DFT results

rev-vdW-DF2 run on InGaS2 (indium gallium sulfide), two-dimensional structure, bilayer, 180° twist, S on top of In (remark: doubtful) finished: electron affinity = 5.19 eV
DFT-LDA run on CoNi3Al4Si4 [Cm], 2 + 2 superlattice finished: energy of formation = -0.55 eV/atom
PBE+D3(BJ) run on TaS2 (tantalum sulfide), two-dimensional structure, bilayer, 180° twist, S on top of S finished: lattice constant a = 3.337 Å, mean distance to the nearest neighbour = 2.468 Å, height between the outermost atoms = 9.464 Å, spacing of the two layers' centres = 6.374 Å
MACE-MPA-0 (machine-learned potential) run on PdPtGeSi [P2_1], 2:2 superlattice finished: bulk modulus = 144 GPa
PW91 run on TiSnSe4 (titanium tin selenide) [I-4], 1:1 superlattice finished: energy of formation = -0.59 eV/atom
GGA-PBEsol run on La3Sc [Imm2] finished: calculated band gap = 0.00 eV
MACE-MPA-0 (machine-learned potential) run on InMnO3 (indium manganese oxide) [P6_3/mmc] (remark: not the ground state) finished: volume = 12.2 Å³/atom
PET-OMat-S (machine-learned potential) run on RuNiSi2 [Pmn21] finished: energy of formation = -0.55 eV/atom
GGA-PBEsol run on GeSi2 [I4_1/amd] finished: bulk modulus = 86 GPa
GGA-PBEsol run on MoSeTe, two-dimensional structure, bilayer, 180° twist, Se on top of Mo (remark: doubtful) finished: electron affinity = 3.53 eV
r2SCAN meta-GGA run on VNbAsP [Imm2] (remark: doubtful: it includes the strain energy of another functional's geometry) finished: energy of formation = -0.81 eV/atom
HSEsol run on BiSbSe2Te, sheet, two layers, turned 180°, Se over Se (remark: doubtful) finished: electron affinity = 4.69 eV
GGA-PBE run on Co-Pt-Pd-Ni compound Co2Pt3PdNi2 [Pmm2] finished: density of states within about 0.4 eV of the Fermi level = 1.382 states/eV per atom, spin polarisation near the Fermi level = -58.80 %, largest spin moment on one atom = 1.946 μB
GGA-PBEsol run on Ti4AlGaC2 [P-6m2], 1 + 1 superlattice finished: energy of formation = -0.80 eV/atom
DFT-LDA run on L12 Fe3Pt finished: net moment = 1.90 μB/atom; vs lab value: saturation moment per atom 2.2 μB (Cu3Au (L1_2) type, ordered, extrapolated to 0 K, magnetization)
GGA-PBEsol run on SnPbGeSi [P-4m2], 4:4 superlattice (remark: doubtful: the k-mesh, or the interpolation on it, may be too coarse) finished: density of states within about 0.4 eV of the Fermi level = 0.100 states/eV per atom
MACE-MPA-0 (machine-learned potential) run on Al3PSbAs [Pmm2], 1:1 superlattice finished: energy of formation = -0.39 eV/atom
rev-vdW-DF2 run on Ti2Te2P, two-dimensional structure, bilayer, 180° twist, Te on top of Te finished: calculated band gap = 0.00 eV
GGA-PBEsol run on Ag-Co-Cu-Sn compound Ag4CoCuSn2 [Pm], 1:1 superlattice finished: density = 9.911 g/cm³, mean distance to the nearest neighbour = 2.666 Å, lattice constant a = 5.321 Å, lattice constant b = 4.463 Å, lattice constant c = 5.583 Å, β of the conventional cell = 90.47 °
PET-MAD-S 1.6 (machine-learned potential) run on TiTa2VC2 (titanium tantalum vanadium carbide) [Pm] finished: bulk modulus = 210 GPa
PET-OMat-S (machine-learned potential) run on Ca2Mg2As2IBr [Pmm2], 1:1 superlattice finished: volume = 35.4 Å³/atom
LDA+U run on CoCl2 (cobalt chloride), two-dimensional structure finished: net moment = 1.00 μB/atom
GGA-PBEsol run on InGaAl2AsP2Sb [Pm], 3:3 superlattice finished: mean distance from In to its 4 nearest neighbours = 2.604 Å, mean distance from Ga to its 4 nearest neighbours = 2.481 Å
MACE-MPA-0 (machine-learned potential) run on GaAlNAs [P3m1] finished: energy of formation = -0.34 eV/atom
SevenNet-0+D3(BJ) (machine-learned potential) run on CaCdCl4 (calcium cadmium chloride) [C2/m] finished: volume = 26.0 Å³/atom
DFT-LDA run on VS2 (vanadium sulfide), two-dimensional structure, 2L, θ = 0°, S-over-hollow registry finished: density of states within about 0.2 eV of the Fermi level = 0.936 states/eV per atom, spin polarisation near the Fermi level = -4.67 %, largest spin moment on one atom = 0.137 μB
r2SCAN meta-GGA run on NiAuMgZn [P4/mmm], 1 + 1 superlattice finished: density of states within about 0.4 eV of the Fermi level = 0.419 states/eV per atom
SevenNet-l3i5 (machine-learned potential) run on HfGeO4 [Cmmm] finished: shear modulus (Hill average) = 107.5 GPa, Young's modulus (Hill average) = 275.6 GPa, highest zone-centre vibration of the computed cell = 757.6 cm⁻¹, Poisson's ratio (Hill average) = 0.282, longitudinal speed of sound in a polycrystal = 6.748 km/s, transverse speed of sound in a polycrystal = 3.721 km/s
GGA-PBE run on Hf2Zr2NbVN6 [P3m1], 1:1 superlattice (remark: not the ground state) finished: volume = 11.2 Å³/atom
GGA-PBEsol run on Nb4CNO2 [R-3m], 2:2 superlattice finished: density of states within about 0.4 eV of the Fermi level = 0.437 states/eV per atom
DFT-LDA run on InGaAlAs2Sb [Pmn21], 2 + 2 superlattice (remark: doubtful: it includes the strain energy of another functional's geometry) finished: energy of formation = -0.21 eV/atom
revPBE run on MgZnSi2O6 [Cm], 1:1 superlattice finished: volume = 10.0 Å³/atom